DFT results

crystal  space group  system  functional  result
BaZn(CN2)2  Pbca  -  r2SCAN meta-GGA  rms displacement along one axis at 0 K (Ba) 0.040 Å; rms displacement along one axis at 0 K (Zn) 0.047 Å; rms displacement along one axis at 0 K (C) 0.060 Å; rms displacement along one axis at 0 K (N) 0.066 Å
Al1 Ga1 Se4 Zn1  #82  electron transport  HSE06 + spin-orbit coupling  Seebeck coefficient at 900 K (doping 1e+18 per cm³) -453 μV/K; Seebeck coefficient at 900 K (doping 1e+19 per cm³) -265 μV/K; Seebeck coefficient at 900 K (doping 1e+20 per cm³) -137 μV/K